Ag2Cu2Al3 (space group R3m), neutral Ag vacancy (next to 9 Ag and 3 Cu), 28-atom cell; r²SCAN+SOC; N(E) within ~0.4 eV of EF 0.278 states/eV per atom
NbS3-I, Ag_Nb (site 2 of 2), 1 out of 8; rVV10; N(E) within ~0.4 eV of EF 0.284 states/eV per atom
Pt4Ni (space group C2/m); DFT (r2SCAN); N(E) within ~0.4 eV of EF 0.968 states/eV per atom; spin polarization around the Fermi energy -4.99 %; largest local spin magnetic moment μ_spin 1.081 Bohr magnetons
RuCo (space group R-3m), Ag substituting for Ru (next to 6 Co and 6 Ru), 25% Ag; r²SCAN+rVV10; N(E) within ~0.4 eV of EF 0.967 states/eV per atom; spin polarization around the Fermi energy -29.10 %; total magnetic moment per cell 9.077 Bohr magnetons; largest local spin magnetic moment μ_spin 2.057 Bohr magnetons